1. Ru in P6_3/mmc, manganese as a solute on the (0001) face, unreconstructed vicinal (01-19) surface, close-packed A-type step (square microfacet), alternating A and B steps, average terrace width 10.5 Å, one Mn per 8.1 Å of step length, Mn adatom at an fcc hollow site on the terrace: PBEsol magnetic moment on the Mn atom 3.9 Bohr magnetons
2. C2 Si1 Ti3 in P6_3/mmc, Mn at an interstitial site (Mn_i): RPBE on r2SCAN geometries magnetic moment on the Mn atom 1.08 Bohr magnetons
3. W in Im-3m, manganese as a solute on the (110) face, unreconstructed vicinal (5 4 -1) surface, steps along [1-11], terrace width 11.6 Å, one Mn per 8.2 Å of step length, Mn substituting for a surface-layer W atom at the foot of the step: PBEsol magnetic moment on the Mn atom 1.6 Bohr magnetons
4. Cu in Fm-3m, Mn-F pair (Mn on Cu's site and F on Cu's site), 108-site supercell, 4.59 Å apart, on lattice sites 4.37 Å apart, sharing no host neighbours: r²SCAN magnetic moment on the Mn atom 3.92 Bohr magnetons, magnetic moment on the F atom 0.00 Bohr magnetons